Computed values

rigid-ion Morse (force field) run on Ba2ZrTiO6 (P4mm) (remark: doubtful) finished: volume = 13.8 Å^3/atom
PET-OMat-S+D3(BJ) (machine-learned potential) run on InGa5P3As3 (P3m1), 3 GPa finished: volume = 21.6 Å^3/atom